Computed values

DFT (PBEsol) predicts that Co2Mo (space group Fd-3m, #227) has a bulk modulus of 271 GPa. DFT (PBE) predicts that AuMn2NiSb2 (space group R3m, #160) (biaxially strained by -1% in the (0001) plane) has a volume of 20 Å³/atom. HSE06@PBE gives a sheet of SnGeSeTe (remark: doubtful) an electron affinity of 3.9 eV. DFT (PBEsol) gives O6ReW (space group P4/mmm, #123) (P = 12 GPa) a density of states within about 0.2 eV of the Fermi level of 0.156 states/eV per atom.